Formula & System & Functional & Remark & Surface-normal component of the infrared intensity per cell [km/mol] \\
\hline
otherwise H-covered Si(110) & band of the bend of SiH bonded to three Si (the lower in wavenumber of 2 such; 2 modes per cell) at the reacting site after the step Si2H6(g) → SiH3* + SiH3* (at two bonded surface atoms (bare Ge and bare Ge)), 1.3 nm² cell & rev-vdW-DF2 & not checked against measurements; the product may have lower forms & 1.0 \\